Calculated properties

When Y2NiSn4 (Amm2) is calculated with r²SCAN, the mean atomic volume is 23.9 Å³ per atom.

When PbLa2Br2 (R-3m) is calculated with r²SCAN+rVV10 shifted to the HSE06 gap, the real part of the refractive index at 589 nm with the electric field perpendicular to c is 2.20 and the refractive index for 589 nm light polarised parallel to the c-axis is 3.71.

When SrMgPt2Al2 (P-3m1) is calculated with r²SCAN (remark: metallic, and in good metals electrons carry most of the heat), the ratio of bulk modulus to shear modulus is 2.19, the longitudinal sound velocity is 4.11 km s⁻¹, the shear sound velocity is 2.19 km s⁻¹, the average sound velocity is 2.45 km s⁻¹, the Debye temperature (Θ_D) is 267 K and the minimum phonon thermal conductivity is 0.63 W/(m·K).

When Sc5SeS4 (Immm) is calculated with r²SCAN, the ρλ figure of merit along the worst transport axis is 11.1 ×10⁻¹⁶ Ω m².

We ran r²SCAN+U on Rb2UI4Cl2 (C2/m) and found that its calculated E_g (direct) is 1.54 eV and its calculated band gap in the presence of spin-orbit coupling is 1.24 eV.

We ran r²SCAN+rVV10 on La2Te (Cmcm) and found that its average Bader charge of La is 0.78 e and its average Bader charge of Te is -1.55 e.

We ran r²SCAN+rVV10 shifted to the HSE06 gap on C9H13N5S2 (P-1) and found that its n at 589 nm along the indicatrix axis 44° from the crystallographic c axis is 1.62, its index of refraction at 589 nm for light polarized almost perpendicular to the ac-plane is 2.06 and its n(589 nm) at 28° from the a axis is 2.19.

We ran r²SCAN+U shifted to the HSE06 gap on Na3Tl2NiO6 (C2/m) and found that its n_∞ is 2.19, its optical dielectric constant is 4.80, its index of refraction n for 589 nm light is 2.39, its double refraction at long wavelengths is 0.324, its optical birefringence at 589 nm is 0.470 and its direct-transition absorption onset at α = 1 × 10⁴ cm⁻¹ is 2.22 eV.

When CsPaTeO6 (Imma) is calculated with r²SCAN, the C11 is 200 GPa, the C12 is 44.4 GPa, the C13 is 73.4 GPa, the C22 is 163 GPa, the C23 is 57.9 GPa and the C33 is 154 GPa.

We ran r²SCAN on Sc2Mg2Ag (I4/mmm) and found that its energy width ΔE of the hyperbolic window is 0.00 eV and its average imaginary part of the interband relative permittivity (800–2500 nm) is 35.

When LaAlSn2 (P4/mmm) is calculated with r²SCAN, the real part of the dielectric constant at a wavelength of 633 nm is -15 and the ε_2 at 633 nm is 17.

We ran r²SCAN on Sc3IrIn2 (Cmmm) and found that its 3d orbital population per Sc atom (occupied states) is 1.9, its occupied Sc 3d band center relative to the Fermi level is -2.23 eV, its 5d orbital population per Ir atom (occupied states) is 8.1, its occupied Ir 5d band center relative to the Fermi level is -2.90 eV, its 5s orbital population per In atom (occupied states) is 1.2 and its occupied In 5s band center relative to the Fermi level is -6.24 eV.